Calculated properties

formula & symmetry & case & method & remark & result \\
\hline
inverse perovskite Ca3SnO & - & point defect F_O, in the growth regime where the defect forms most readily & r2SCAN with HSE06 band edges & - & charge-state +1 formation energy (EF at the VB maximum) 0.08 eV; charge-state 0 formation energy (EF at the VB maximum) 0.45 eV \\
(001)-oriented RuSi surface & Immm, No. 71 & outermost layer Ru, subsurface 2 Si & r2SCAN & - & isotropic part of the surface stress tensor (positive for tension) -0.4 N/m \\
(100)-oriented thiospinel MnSc2S4 surface & - & outermost layer half a layer of Mn, subsurface Sc2S4, from the bulk band edges & HSE06 & - & conduction band minimum below the vacuum level 3.95 eV \\
ZnAl2GeN4 & I-42m & (110) surface, ending in ZnGeN2 over N and, on the other side, ending in N over 2 Al & r2SCAN & - & mean specific surface energy 2.26 J m-2; height of occupied surface states above the valence-band maximum (VBM) 0.56 eV; offset of the empty surface band minimum below the bulk CBM 0.36 eV; mean direction-averaged surface stress (tensile positive) -0.7 N/m \\
(101)-oriented ZrCuSi surface & Pnma, No. 62 & outermost layer Zr2Si, subsurface Cu & r2SCAN & - & isotropic part of the surface stress tensor (positive for tension) 1.1 N/m \\
zinc-blende SiGe & F-43m & vacancy of Ge next to interstitial F, an ordered alloy & r2SCAN & v_Ge–F_i can rearrange into a lower defect; v_Ge(-1) can rearrange into a lower defect; F_i can rearrange into a lower defect & complex binding energy (V_Ge^{-1} + F_i^{-1} → (V_Ge–F_i)^{-2}, energy released on pairing) 2.32 eV \\
(100)-oriented CsSrF3 surface & Pm-3m, No. 221 & outermost layer half a layer of CsF, subsurface SrF2 & r2SCAN & - & specific surface energy 0.42 J m-2 \\
(001)-oriented L10 CuAu surface & P4/mmm, No. 123 & outermost layer Cu, subsurface Au & r2SCAN & - & E_vac − EF 4.27 eV \\
(010)-oriented Mn3Sb4(N2H4)2(OH)2S8 surface & P-1, No. 2 & outermost layer Mn, subsurface HS, from the bulk band edges & HSE06 & - & ionization potential 5.76 eV \\
(100)-oriented olivine-type Mg2SnSe4 surface & - & outermost layer Mg, subsurface 2 Se, from the bulk band edges & HSE06 & - & ionization potential 7.01 eV \\
InAl4Sb5 & Imm2 & Sb on Al's site, site 4d at 0 0.2 0.0 & HSE06 & further charges may be stable & ε(+2/+1) − Ev 0.42 eV; Ec − ε(+2/+1) 1.18 eV; ε(+1/0) − Ev 0.79 eV; donor ionization energy (+1/0) 0.81 eV \\
(301)-oriented Al8Ge surface & I4/mmm, No. 139 & outermost layer Al8Ge, subsurface Al8Ge & r2SCAN & - & E_vac − EF 4.14 eV \\
Sn3GeO8 & Immm & Al on Sn's site, site 4f at 0.25 0.5 0 & r2SCAN with HSE06 band edges & - & unpaired electron number in the q = +1 state 0.00; unpaired electron number in the q = 0 state 1; unpaired electron number in the q = -1 state 0.00 \\
Al8C3N4 & R-3m, No. 166 & dilute Si solute & r2SCAN & it replaces Al; with a chemical potential of -0.39 eV for the replaced atom & enthalpy of solution from the pure element -1.85 eV \\
(001)-oriented Sr4ScMoO8 surface & P2/m, No. 10 & outermost layer 2 O, subsurface 2 Sr & r2SCAN+U & - & height of occupied surface states above the valence-band maximum (VBM) 0.50 eV; isotropic part of the surface stress tensor (positive for tension) 0.2 N/m \\
CsGdS2 & R-3m & (10-14) surface, ending in S over CsGd, from the bulk band edges & HSE06 & - & conduction band minimum below the vacuum level 1.93 eV \\